[DFT (r2SCAN)] Si→Ni substitution (Si in place of Ni) at the Σ3 (111)[1-10] symmetric tilt GB in CsCl-structure NiAl, Γ = 1/0.57 atoms/nm² (remark: not checked against measurements): impurity segregation energy at the most favourable site with respect to a substitutional lattice site in bulk NiAl (negative = exothermic) = -1.30 eV